PBE run on Ba₂CaWO₆ (I4/m), neutral Va_Ba, 30-atom cell finished: total magnetic moment per cell = 2 μB, largest single-site spin moment (m_max) = 0.286 μB
LDA run on ordered Ge₀.₇₅Si₀.₂₅O₂ (P2/m), N_O (site 3 of 4), 6.25% N finished: total magnetic moment per cell = 1 μB, largest single-site spin moment (m_max) = 0.839 μB
PBE+D3(BJ) run on ordered W₀.₅Mo₀.₅S₁.₅Se₀.₅ (P3m1), P_S (site 3 of 3), 3.7% P (remark: doubtful) finished: total magnetic moment per cell = 0.498 μB, largest single-site spin moment (m_max) = 0.029 μB
AM05 run on NaBiTi₂O₆ (R3), Sb_Ti (3-fold site), 1 in 8 finished: total magnetic moment per cell = 0.925 μB, largest single-site spin moment (m_max) = 0.186 μB
PBE run on rutile-type MnF₂, Fe_Mn, 1 in 8 finished: total magnetic moment per cell = 1 μB, largest single-site spin moment (m_max) = 4.886 μB
LDA run on tetragonal YOCl, Zr_Y, 1 in 8 finished: total magnetic moment per cell = 0.999 μB, largest single-site spin moment (m_max) = 0.556 μB
PBEsol run on rutile HfO₂, C_O, 1 in 16 finished: total magnetic moment per cell = 2 μB
PBE run on ordered Mg₀.₃₇₅Cd₀.₁₂₅Zn₀.₅O (Pm), neutral Va_Mg (site 3 of 3), 32-atom cell finished: total magnetic moment per cell = 2 μB, largest single-site spin moment (m_max) = 0.312 μB
HSE06@PBE run on ilmenite-type LiAsO3 (R-3), P substituting for O, 1 in 24 finished: total magnetic moment per cell = 1 μB, largest single-site spin moment (m_max) = 0.326 μB
PBE run on ordered In₀.₅Ga₀.₅AlO₃ (R3), neutral Va_In, 40-atom cell finished: total magnetic moment per cell = 3 μB, largest single-site spin moment (m_max) = 0.449 μB
PBE+D3 run on ordered GaSe₀.₂₅S₀.₇₅ (P3m1), Cl_S (site 2 of 3), 1 in 12 (remark: doubtful: the moment doesn't fit the electron count, so bands are partly filled on this k-mesh) finished: total magnetic moment per cell = 0.668 μB, largest single-site spin moment (m_max) = 0.052 μB
revPBE run on ordered SrHf₀.₅Ti₀.₅O₃ (I4/m), Nb_Hf, 1 in 4 (remark: doubtful: the moment doesn't fit the electron count, so bands are partly filled on this k-mesh) finished: total magnetic moment per cell = 0.543 μB, largest single-site spin moment (m_max) = 0.115 μB